Calculated properties

r2SCAN+rVV10 run on α-cristobalite SiO2(101) with 4.9 single silanols per nm², band of the Si-O stretch of OH bonded to Si (mixed with the bend of OH bonded to Si; motion of the slab's own bonds; 6 modes per cell) at the reacting site before the step O-H* + SiMe2(NMe2)2 → O-SiMe2(NMe2)* + HNMe2, 1.6 nm² cell (remark: not checked against measurements) finished: infrared intensity (per cell, field normal to the surface) = 470 km/mol
r2SCAN+rVV10 run on Si on S's site in free-standing monolayer 1T-ZrS2 (remark: depends on the cell's size; a carrier spreads over the cell; not checked against measurements) finished: formation energy when neutral (from diamond-structure Si and α-S) = 4.76 eV
harmonic transition-state theory on rev-vdW-DF2 run on decomposition of AlH(CH3)2* to Al(CH3)2* + H* over aluminum-terminated Al3Ta(110) with preadsorbed iodine (5.7 atoms/nm²), simulation cell of 1.4 nm² in the surface plane (remark: this method missed its lab check on clean surfaces' barriers; any barrier to entering the layer is left out) finished: log10 of the reaction probability per collision from the gas (300 °C, if the layer doesn't block it) = 0.0
hybrid DFT (HSE06) run on hexagonal GaN, pair made of In at the Ga position and Fe at the Ga position, charge 0, spin 5/2, about Cs symmetry, nucleus: Ga with 4 N at 1.93 to 1.96 Å, 3.22 Å from the atom with the most spin, mean of 2 alike finished: quadrupole coupling eQVzz/h of ⁶⁹Ga = -4.00 MHz, field-gradient asymmetry η = 0.89, net spin on the atom (in its Voronoi cell) = 0.010 electrons, net s spin on the atom (in its PAW sphere) = 0.002 electrons, net p spin on the atom (in its PAW sphere) = 0.006 electrons, net d spin on the atom (in its PAW sphere) = 0.004 electrons